We ran r2SCAN on interstitial Br diffusion in anatase (titanium dioxide) (path: the lowest for long-range travel within one plane, charge -1) (remark: not checked against measurements) and found that its lowest principal value of the elastic dipole difference, saddle point minus orientation-averaged ground state (positive = expansive) is -11.7 eV, its intermediate principal value of the saddle-point elastic dipole tensor relative to the orientation-averaged ground state (positive = expansive) is -4.5 eV and its largest eigenvalue of ΔP_ij = P_ij(saddle) − ⟨P_ij(ground state)⟩ averaged over orientations (positive for lattice expansion) is 4.4 eV.
We ran PBEsol on diffusion of O-site Cl via O vacancies in rutile germanium dioxide (path: the lowest for long-range travel, charge +3) (remark: the pair may not be bound; a rival form or path lies close; not checked against measurements) and found that its lowest principal value of the elastic dipole difference, saddle point minus orientation-averaged ground state (positive = expansive) is -6.3 eV, its intermediate principal value of the saddle-point elastic dipole tensor relative to the orientation-averaged ground state (positive = expansive) is 4.9 eV and its largest eigenvalue of ΔP_ij = P_ij(saddle) − ⟨P_ij(ground state)⟩ averaged over orientations (positive for lattice expansion) is 9.8 eV.
When Zn migration by the vacancy mechanism in zinc-blende AlAs in F-43m (path: the lowest for long-range travel, on Al's site, paired with a vacancy of Al, charge -4) is calculated with HSE06 (remark: the pair may not be bound; a rival form or path lies close; not checked against measurements), the lowest principal value of the elastic dipole difference, saddle point minus orientation-averaged ground state (positive = expansive) is -3.6 eV, the intermediate principal value of the saddle-point elastic dipole tensor relative to the orientation-averaged ground state (positive = expansive) is -1.6 eV and the largest eigenvalue of ΔP_ij = P_ij(saddle) − ⟨P_ij(ground state)⟩ averaged over orientations (positive for lattice expansion) is 3.9 eV.